First-principles data

According to HSE06, an O vacancy with added 2 H near the interface of SiO2 on the polar faces of 4H-SiC (model 3) (0.8 Å into the amorphous SiO2 from interface 1, the Si face, (0001), of 4H-SiC against SiO2) (remark: one site in one model; not checked against measurements) has a binding energy (positive if bound) relative to 2 separate atoms of interstitial H 5.0 Å into the amorphous SiO2 (Fermi level at the VBM of 4H-SiC) of 1.42 eV, a binding energy (positive if bound) relative to 2 separate atoms of interstitial H 5.0 Å into the amorphous SiO2 (Fermi level at mid-gap of 4H-SiC) of 2.81 eV and a binding energy (positive if bound) relative to 2 separate atoms of interstitial H 5.0 Å into the amorphous SiO2 (Fermi level at the CBM of 4H-SiC) of 1.67 eV.